DFT results

## α-cristobalite SiO2(101) with 4.9 single silanols per nm², Hf atom (in Cl3H2HfO3Sn; bonded to 2 O and 3 Cl) of the adsorbed product of the step Sn-O-H* + HfCl4 → Sn-O-HfCl3* + HCl (earlier: SnCl4 binds at O-H and loses Cl as HCl, then H2O replaces the grafted group's Cl with OH, releasing HCl (three times)), coverage 0.61 per nm²
r2SCAN ΔSCF on r2SCAN+rVV10 geometries results
remark: not checked against measurements; the product may have lower forms; less sure for a transition metal in a compound
Hf 4f7/2 binding energy shift relative to Hf bonded to 4 Cl in gas-phase HfCl4: -1.17 eV
initial-state Hf 4f7/2 chemical shift referenced to Hf bonded to 4 Cl atoms in the free HfCl4 molecule: -0.56 eV
final-state relaxation contribution to the Hf 4f7/2 chemical shift from hafnium bonded to 4 chlorine atoms in the free HfCl4 molecule: -0.61 eV

## AlMo3 [Pm-3n], Al interstitial, in an open site, not as a dumbbell, lowest such form found
r2SCAN + dilute-defect thermodynamics with r2SCAN vibrations results
remark: not checked against measurements
log10 of the equilibrium defect concentration per lattice site at 400 °C in the stoichiometric crystal: -49.3
log10 c_eq (per lattice site) at 400 °C, Al-rich by 0.2 at.%: -44.3
log10 c_eq (per lattice site) at 400 °C, Mo-rich by 0.2 at.%: -54.3

## Cl-loss channel forming SiFCl2⁻ in DEA to gaseous SiFCl3
B2GP-PLYP-D3(BJ)//ωB97X-D3(BJ) results
remark: not checked against measurements
minimum energy thermochemically required for the reaction at 0 K: 2.00 eV

## a-In–Ga–Zn–O with cation ratio In:Ga:Zn = 4:2:3, Zn atom (bonded to 4 O; 3.51 Å from the defect) at an O vacancy (charge +2; the missing O was bonded to 2 In and 2 Ga; nearest metals Ga at 2.3 Å, In at 2.3 Å, Ga at 2.6 Å, In at 2.6 Å and In at 3.4 Å)
r²SCAN results
remark: not checked against measurements; a learned potential made the glass; without the cell's charged background, about 0.2 eV higher per unit of positive charge; with the core hole its sign may differ
initial-state Zn 1s binding energy relative to the average for zinc in the defect-free film: 0.16 eV
initial-state ΔBE(Zn 1s) vs. the same atom without the defect: 0.05 eV

## hydroxylated α-Al2O3(0001), with 15.3 bridging OH per nm², band of the O-H stretch of hydrogen-bonded OH bonded to two Al and Hf (2 modes per cell) at the reacting site before the step O-H* + O-HfCl3* → (O)2HfCl2* + HCl (earlier: HfCl4 binds at O-H and loses Cl as HCl), 1.4 nm² cell
r2SCAN+rVV10 results
remark: such values missed their lab check in r2SCAN+rVV10
intensity-weighted harmonic frequency ΣI_iω_i/ΣI_i: 3385 cm-1
harmonic frequency ω of the deuterated analog (D for H): 2464 cm-1

## amorphous InGaZnO4 of low density (5.24 g/cm³), O atom (bonded to 1 Ga and 2 Zn; 2.36 Å from the defect) at interstitial H (charge +1; as a hydroxyl; nearest metals Zn at 2.6 Å, In at 2.6 Å, In at 2.7 Å, Zn at 2.9 Å and Zn at 3.1 Å)
r²SCAN results
remark: not checked against measurements; a learned potential made the glass; without the cell's charged background, about 0.2 eV higher per unit of positive charge; with the core hole its sign may differ
initial-state O 1s binding energy relative to the average for oxygen in the defect-free film: 0.33 eV
initial-state ΔBE(O 1s) vs. the same atom without the defect: 0.29 eV

## gas-phase reaction BCl2(StBu) → BCl2(SH) + Me2C=CH2
ωB97M(2)//PBE0-D3(BJ) results
remark: not checked against measurements
ΔH_298K for the reaction: 80.3 kJ/mol

## HI adsorbed on the Mo (110) facet
optB88-vdW//rev-vdW-DF2 results
remark: the same calculation in rev-vdW-DF2 missed its lab check on binding energies; some starts fell apart, so it may be short-lived
harmonic Gibbs free energy of adsorption at 10 Pa and 200 °C: 0.21 eV
harmonic Gibbs free energy of adsorption at 10 Pa and 300 °C: 0.43 eV
harmonic Gibbs free energy of adsorption at 10 Pa and 400 °C: 0.65 eV